Computed values

| formula | case | method | remark | EB(Co 2p3/2) (EF = 0, calibrated to one experimental line) [eV] |
|---|---|---|---|---|
| adsorbate-free Co(0001) | surface Co atom (bonded to H and 9 Co; level with the adsorbate-free surface's top heavy atom; one of 2 alike) beside reacted SiH(NMe2)3 (split into C6H18N3Si (on Co) and H (on Co)), coverage 1.19 per nm² | RPBE ΔSCF on r2SCAN+rVV10 geometries | its lab check passed, but had no case like this; its calibration, in a metal, may not carry over; other products may be lower; about the mean of a spin-split line | 778.15 |